r2SCAN run on Cu2SiS3 [Fdd2] finished: hole effective mass along c = 0.92 m_0, m*h,b = 1.3 m_0, hole effective mass along a = 1.3 m_0
r2SCAN+rVV10 run on Cu3PTe4 [Pmn2_1] finished: Vzz at the P nucleus = 0.26 ×10²¹ V/m², EFG asymmetry parameter η at the P site = 0.93
r2SCAN run on Al3PtZr2 [P6_3/mmc] finished: ⟨q_Bader⟩(Zr) = 1.17 e, ⟨q_Bader⟩(Pt) = -3.81 e, ⟨q_Bader⟩(Al) = 0.49 e
r2SCAN+rVV10 run on C7H11ClCuN2O [P-1] finished: nitrogen 2p occupation number per atom = 3.2, occupied N 2p band center relative to the valence band maximum = -5.54 eV, hydrogen 1s occupation number per atom = 0.7, occupied H 1s band center relative to the valence band maximum = -5.41 eV, copper 3d occupation number per atom = 9.3, occupied Cu 3d band center relative to the valence band maximum = -2.03 eV
r2SCAN run on C6CrCs2LiN6 [Fm-3m] finished: Vzz at the Cs nucleus = 0.00 ×10²¹ V/m², Vzz at the Li nucleus = 0.00 ×10²¹ V/m², Vzz at the Cr nucleus = 0.006 ×10²¹ V/m², EFG asymmetry parameter η at the Cr site = 0.00, magnitude of e²qQ/h at the Cr site = 0.022 MHz, highest-frequency Cr NQR line = 0.011 MHz
r2SCAN run on SrPdAl9 [P63/mmc] finished: mean atomic volume = 18.7 Å³ per atom
r2SCAN run on NdRhSn [P-62m] finished: neodymium 5d occupation number per atom = 2.2, band center ε_5d − EF of occupied Nd states = -2.26 eV, rhodium 4d occupation number per atom = 8.4, band center ε_4d − EF of occupied Rh states = -2.23 eV, tin 5s occupation number per atom = 1.3, band center ε_5s − EF of occupied Sn states = -7.63 eV
r2SCAN+rVV10 run on Bi2O2Sr2Te3 [C2/m] finished: stiffness matrix element C46 = -1.4 GPa
r2SCAN shifted to the HSE06 gap run on Ba2Be2HfO6 [R-3m] finished: direct absorption onset at α = 1 μm⁻¹ = 6.69 eV, theoretical absorption onset relative to the band gap = 0.37 eV, direct absorption onset at α = 10 μm⁻¹ = 7.07 eV, α_direct at λ = 589 nm = 0.00 per μm, maximum theoretical PV efficiency for a 0.5-micrometer-thick absorber (direct absorption only) = 0.0 %
r2SCAN+rVV10 shifted to the HSE06 gap run on AgOF2 [C2] finished: theoretical absorption onset relative to the band gap = 0.03 eV, direct absorption onset at α = 10 μm⁻¹ = 2.62 eV, α_direct at λ = 589 nm = 0.00 per μm, maximum theoretical PV efficiency for a 0.5-micrometer-thick absorber (direct absorption only) = 11.6 %
r2SCAN+rVV10 run on C12H8ClNO5S [P-1] finished: carbon 2p occupation number per atom = 2.8, occupied C 2p band center relative to the valence band maximum = -4.58 eV, hydrogen 1s occupation number per atom = 0.7, occupied H 1s band center relative to the valence band maximum = -5.59 eV, oxygen 2p occupation number per atom = 4.5, occupied O 2p band center relative to the valence band maximum = -3.74 eV
r2SCAN run on Ca2Au4Al3Ge [P-4m2] finished: mean Ca Bader volume = 14.3 Å3, mean Au Bader volume = 31.4 Å3, mean Al Bader volume = 9.2 Å3, mean Ge Bader volume = 19.6 Å3
r2SCAN run on K2LaO4Pr [P2/m] finished: minimum Pr–O interatomic distance = 2.44 Å, minimum La–O interatomic distance = 2.45 Å, minimum K–O interatomic distance = 2.85 Å
r2SCAN run on Al12Ga6Zn [R-3] finished: real part of the relative permittivity at 633 nm = -50, dielectric loss factor ε″ at 633 nm wavelength = 31
HSE06 run on GdHgRbSe3 [Cmcm] finished: theoretical smallest valence-to-conduction band separation at the same k-point = 2.24 eV, theoretical band gap with SOC = 2.14 eV
r2SCAN run on As2Au2Ba [C2/m] finished: barium 5p occupation number per atom = 6.0, band center ε_5p − EF of occupied Ba states = -13.81 eV, gold 5d occupation number per atom = 9.7, band center ε_5d − EF of occupied Au states = -4.67 eV, arsenic 4s occupation number per atom = 1.8, band center ε_4s − EF of occupied As states = -11.18 eV
r2SCAN run on Bi5Gd3O12 [I-43m] finished: Vzz at the Gd nucleus = -18.1 ×10²¹ V/m², EFG asymmetry parameter η at the Gd site = 0.00, magnitude of e²qQ/h at the Gd site = 557 MHz, highest-frequency Gd NQR line = 279 MHz
r2SCAN run on Ca2MgRuO6 [C2/m] finished: minimum Ru–O interatomic distance = 1.90 Å, minimum Mg–O interatomic distance = 2.03 Å, minimum Ca–O interatomic distance = 2.32 Å
r2SCAN run on OsSi2Zr2 [P4/mbm] finished: imaginary part of the interband dielectric function at 3 eV = 17, imaginary part of the interband dielectric function at 5 eV = 10
r2SCAN run on B2Co2Sm [I4/mmm] finished: plasma frequency ωp = 4.16 eV, r.m.s. Fermi speed = 4.98 ×10⁵ m/s, ρ0λ product = 14.6 ×10⁻¹⁶ Ω m², minimum plasma frequency = 3.77 eV, largest principal value of ωp = 4.86 eV, ρλ along the most favorable axis = 10.3 ×10⁻¹⁶ Ω m²
r2SCAN+rVV10 run on Na2CdPaSe4 [P2/m] finished: CB effective mass me* at 9° from the a* direction = 14 m_0, electron effective mass me* along the b direction = 29 m_0, electron effective mass in a direction tilted 9 degrees from the c axis = 38 m_0
r2SCAN+rVV10 run on CrMnTe3 [R-3] (remark: metallic, and in good metals electrons carry most of the heat) finished: Pugh's ductility index (B/G) = 2.37, longitudinal wave speed cL = 3.75 km/s, transverse wave speed cT = 1.95 km/s, average sound velocity = 2.18 km/s, T_Debye = 220 K, theoretical minimum κL = 0.49 W m⁻¹ K⁻¹
r2SCAN+rVV10 run on AlBa6Sb2 [P-62m], antimony-121 Mössbauer spectra finished: isomer shift at Sb nuclei (InSb standard) = 1.12 mm/s, e²qQ for Sb = -1.50 mm/s, Vzz at the Sb nucleus = 3.42 ×10²¹ V/m², EFG asymmetry parameter η at the Sb site = 0.00
r2SCAN run on Ca2SnN [Cmcm] finished: tin 5s occupation number per atom = 1.6, band center ε_5s − EF of occupied Sn states = -7.32 eV, tin 5p occupation number per atom = 3.0, band center ε_5p − EF of occupied Sn states = -2.43 eV, nitrogen 2p occupation number per atom = 4.8, band center ε_2p − EF of occupied N states = -1.51 eV
r2SCAN run on O4SeSiY2 [Pbcm] finished: energy separation ΔE to the next valence band = 0.00 eV
r2SCAN+U run on Fe2F5·2H2O [C2/c] finished: stiffness matrix element C46 = 3.5 GPa
r2SCAN run on MgO6Pb2Re [Fm-3m] finished: ⟨μ_spin(Re)⟩ including induced moments = 0.98 μ_B
r2SCAN run on MnSiSm [P4/nmm] finished: stiffness matrix element C11 = 156 GPa, stiffness matrix element C12 = 33.8 GPa, stiffness matrix element C13 = 51.4 GPa, stiffness matrix element C33 = 144 GPa, stiffness matrix element C44 = 60.9 GPa, stiffness matrix element C66 = 73.4 GPa
r2SCAN run on Co6Ge5 [C2/m] finished: magnetisation μ0M = 0.23 T, spin polarization ratio at the Fermi level = -8 %
r2SCAN run on Y2RhAgC [P4/mmm] finished: imaginary part of the interband dielectric function at 0.5 eV = 47, imaginary part of the interband dielectric function at 0.75 eV = 23, imaginary part of the interband dielectric function at 1 eV = 20, imaginary part of the interband dielectric function at 1.25 eV = 17, imaginary part of the interband dielectric function at 1.5 eV = 14, imaginary part of the interband dielectric function at 2 eV = 12
r2SCAN run on O6ThTi2 [C2/m] finished: hole effective mass at 2° from the c axis = 1.1 m_0, m*h,b = 1.2 m_0, hole effective mass at 2 degrees from the direction perpendicular to the bc plane = 3.9 m_0
r2SCAN+rVV10 run on ordered Mg0.5Cd0.5Se [Pc] finished: m*_DOS (electrons) = 0.16 m_0, CB effective density of states at 300 K = 1.7e+18 per cm³, gap to the next-higher conduction band = 1.37 eV, hole mass = 1.1 m_0, effective hole mass for density of states calculations = 1.9 m_0, effective DOS Nv (T = 300 K) = 6.4e+19 per cm³